Calculated properties

LaSi₂Zn₂ (space group P4/mmm, no. 123) by PET-OMAD-S (machine-learned potential) -> lowest zone-center optical phonon frequency (negative if imaginary) 53.15 cm⁻¹
Fe₂Ge₃Mn₄Si₃ (space group Imm2, no. 44) by DFT-HSE06 (remark: doubtful) -> average volume per atom 16.2 Å3/atom